When stannite Cu₂ZnSiTe₄ is calculated with r2SCAN+rVV10, harmonic, the RMS displacement of Cu along one axis at 298 K (r2SCAN+rVV10) is 0.124 Å. We ran DD-RSH-CAM with spin-orbit coupling on LiBe2GaSe4 (Pc) and found that its offset of the lowest direct gap above the band gap calculated with DD-RSH-CAM is 0.03 eV. We ran r2SCAN+rVV10 on NaInP₂ (P4̄2₁m) and found that its computed E_gap is 1.1 eV. We ran r2SCAN with the coupling to phonons on C14 Laves phase ScTc₂ and found that its r2SCAN Sommerfeld coefficient is 20.43 mJ/(mol K²).